Computed values

When B20 PtAl (P213) is calculated with MEAM (force field), the shear modulus (Hill average) is 73.97 GPa, the Young's modulus (Hill average) is 199.6 GPa, the elastic constant C11 is 360.9 GPa, the elastic constant C12 is 149.5 GPa, the elastic constant C44 is 58.05 GPa and the Poisson's ratio (Hill average) is 0.349. When ordered Ca₀.₇₅Sr₀.₂₅ (Pm3̄m, #221) is calculated with optB88-vdW, the shear modulus (Hill average) is 6.98 GPa, the Young's modulus (Hill average) is 18.20 GPa, the elastic constant C11 is 19.80 GPa, the elastic constant C12 is 13.26 GPa, the elastic constant C44 is 11.52 GPa and the Poisson's ratio (Hill average) is 0.304. When Ga₅InP₅Sb (P3m1, #156) is calculated with MACE-MPA-0 (machine-learned potential), the shear modulus (Hill average) is 33.28 GPa, the Young's modulus (Hill average) is 85.62 GPa, the elastic constant C11 is 106.1 GPa, the elastic constant C12 is 44.93 GPa, the elastic constant C13 is 39.66 GPa and the elastic constant C33 is 144.5 GPa. When ordered In₀.₇₅Al₀.₂₅N (Pm, #6) is calculated with r2SCAN+SOC, the shear modulus (Hill average) is 68.67 GPa, the Young's modulus (Hill average) is 179.4 GPa, the Poisson's ratio (Hill average) is 0.306, the Vickers hardness (empirical estimate) is 10.37 GPa and the longitudinal speed of sound in a polycrystal is 6.262 km/s.